DFT results

Calculations on a boron dopant on a carbon site (BC) in 3C-carborundum (q = -1, defect density 1×10²⁰ cm⁻³, without phonon-carrier scattering) with PBEsol (partly with r2SCAN force constants) + T-matrix and Boltzmann transport (remark: the same calculation in r2SCAN missed its lab check on dopants that give free carriers; the defect's scattering is probably a little low; the change in the bonds probably reaches beyond the atoms calculated) yield a κph at 300 K for a 20 nm phonon-boundary scattering length of 35.8 W/(m K), a κph at 300 K for a 100 nm phonon-boundary scattering length of 102 W/(m K) and a κph at 300 K for a 1000 nm phonon-boundary scattering length of 239 W/(m K).